DFT results

## HfF4(100) surface with one added formula unit of HfF4, reaction Hf(Me2amd)* + F* + H(Me2amd)(g) → Hf(Me2amd)2* + HF(g) (Me2amd = N,N'-dimethylacetamidinate) at the added Hf atom (originally bonded to 6 F), A = 1.52 nm² per surface cell
rev-vdW-DF2//r2SCAN+rVV10 results
remark: not checked against measurements
reaction energy of the ligand's uptake: 0.02 eV

## SnF4(001), reaction SnBr2* + F* + SiBr4(g) → SnBr3* + SiFBr3(g) at a top Sn atom (originally bonded to 6 F), A = 1.65 nm² per surface cell
RPBE//r2SCAN+rVV10 results
remark: not checked against measurements; a state may be metastable
reaction energy of the ligand's uptake: -0.58 eV

## fluorinated monoclinic HfO2(-111), with 18.3 F per nm², reaction Hf(OCH3)* + F* + Si(CH3)3(OCH3)(g) → Hf(OCH3)2* + SiF(CH3)3(g) at a top Hf atom (originally bonded to 6 F; already out on the surface, 6.3 Å from its lattice site), in a rebuilt form of the surface, 1.31 nm² cell
HSE06-D3(BJ)//r2SCAN+rVV10 results
remark: not checked against measurements; includes a rearrangement of the surface; the surface has many rebuilt forms, and lower ones may exist; the surface is metastable, as it has a lower form
reaction energy of the ligand's uptake: -0.36 eV

## amorphous ZrF4, reaction Zr* + F* + HNMe2(g) → Zr(NMe2)* + HF(g) at a top Zr atom (originally bonded to 6 F), 1.39 nm² cell
r2SCAN+rVV10 results
remark: not checked against measurements; one site of one small amorphous model
reaction energy of the ligand's uptake: 0.74 eV

## 6-coordinate surface site on α-AlF3(01-12), reaction Al* + F* + CH3SH(g) → Al(SCH3)* + HF(g) at a top Al atom (originally bonded to 6 F), A = 1.92 nm² per surface cell
rev-vdW-DF2//r2SCAN+rVV10 results
remark: not checked against measurements
reaction energy of the ligand's uptake: 0.74 eV

## GaF3(01-12) with one added GaF3 unit, reaction Ga* + F* + HNMe2(g) → Ga(NMe2)* + HF(g) at the added Ga atom (originally bonded to 6 F), 2.01 nm² cell
RPBE//r2SCAN+rVV10 results
remark: not checked against measurements; a state may be metastable
reaction energy of the ligand's uptake: 0.24 eV

## ZnF2(110) surface with one added formula unit of ZnF2, reaction Zn(OCH3)* + F* + CH3OH(g) → Zn(OCH3)2* + HF(g) at the added Zn atom (originally bonded to 5 F), A = 1.65 nm² per surface cell
RPBE//r2SCAN+rVV10 results
remark: not checked against measurements
reaction energy of the ligand's uptake: 0.46 eV

## F-covered bixbyite Y2O3(111) with 3.1 F atoms per nm², reaction YI2* + F* + SiI4(g) → YI3* + SiFI3(g) at a top Y atom (originally bonded to 3 O and 3 F), A = 1.94 nm² per surface cell
HSE06-D3(BJ)//r2SCAN+rVV10 results
remark: not checked against measurements; a state may be metastable
reaction energy of the ligand's uptake: -0.37 eV